First-principles data

We ran PBE on tetragonal TaPb$_{2}$SiGe$_{4}$ in P-42m (remark: doubtful: the cell and its end members may not have kept one structure) and found that its enthalpy of mixing ΔH$_{mix}$ from the P-43m end members Pb$_{3}$SiGe$_{4}$ and Ta$_{3}$SiGe$_{4}$ is 18.72 meV per atom.